compound  system  theory  metastable (2-/3-) defect level above the top of the valence band [eV]  metastable (2-/3-) defect level below the bottom of the conduction band [eV]
m-hafnium dioxide  (H_i + Sn_Hf) complex  hybrid DFT (HSE06)  4.34  1.35